With MS0, we obtain for a neutral O vacancy (site 2 of 5) in Li2UMo2O10 (P-1) (30-atom cell, from the pure elements) (remark: doubtful: it includes the strain energy of another functional's geometry) an E_form of 5.02 eV. Calculations on Al_i^{0} in VAl12 (Im-3, cubic) (in the aluminum-rich limit, using a cell of 52 atoms) with SevenNet-l3i5 (machine-learned potential) yield an E_form of 1.60 eV. Calculations on v_Mg^{0} (next to 1 Au, 5 La, 4 Mg and 2 Ni) in Mg4La2NiAu (Amm2, orthorhombic) (relative to the pure elements, supercell of 32 atoms) with HSE06 (remark: doubtful: it includes the strain energy of another functional's geometry) yield an E_form of 1.72 eV. Calculations on As_Sb^{0} in Ga3As2Sb (P-4m2, tetragonal) (relative to the pure elements, supercell of 24 atoms) with PET-MAD-S 1.6 (machine-learned potential) yield an E_form of -0.46 eV. Calculations on Al_i^{0} in Y2ScNiCu2Al3 (Amm2, orthorhombic) (relative to the pure elements, supercell of 36 atoms) with r2SCAN+rVV10+SOC (remark: doubtful: it includes the strain energy of another functional's geometry) yield an E_form of 1.07 eV. Calculations on v_Hg^{0} (next to 3 S and 1 Te) in Cd2Hg2STe3 (P3m1, trigonal) (relative to the pure elements, supercell of 32 atoms) with LDA (remark: doubtful: it includes the strain energy of another functional's geometry) yield an E_form of 1.99 eV. With MACE-MPA-0 (machine-learned potential), we obtain for O_i^{0} in Ge2STe (Cc, monoclinic) (relative to the pure elements, supercell of 32 atoms) an E_form of -1.53 eV. Calculations on v_Cu^{0} in Ta4CuGa (I422, tetragonal) (relative to the pure elements, supercell of 24 atoms) with HSE06 (remark: doubtful: it includes the strain energy of another functional's geometry) yield an E_form of 2.31 eV. Calculations on Ir_S^{0} (site 2 of 2) in CuIrS2 (P21/m, monoclinic) (relative to the pure elements, supercell of 32 atoms) with PBEsol yield an E_form of 4.07 eV. With PBEsol, we obtain for a neutral N interstitial in HfTa5C5 (C2/m) (33-atom cell, from the pure elements) an E_form of -1.83 eV. With r2SCAN-L, we obtain for a neutral Te vacancy (site 6 of 6) in a sheet of InGa2Te3 (36-atom cell, from the pure elements) (remark: doubtful: it includes the strain energy of another functional's geometry) an E_form of 1.81 eV. With r2SCAN, we obtain for v_Ag^{0} (site 2 of 3) in Sr2Ag4SnGe3 (P-4m2, tetragonal) (relative to the pure elements, supercell of 30 atoms) an E_form of 1.29 eV.